We ran r2SCAN+rVV10 for the defects, against the other code's G0W0 band edges on Ca2Y2HfSi3O13 (P-1) and found that its n-type doping limit below G0W0's conduction-band bottom is 3.00 eV. We ran r2SCAN for the defects, against the other code's G0W0 band edges on Ruddlesden-Popper distrontium titanate (I4/mmm, no. 139) and found that its n-type doping limit below G0W0's conduction-band bottom is -1.23 eV. When orthorhombic NbSbO₄ (Pna2₁, no. 33) is calculated with r2SCAN for the defects, against the other code's G0W0 band edges, the n-type doping limit below G0W0's conduction-band bottom is 0.91 eV.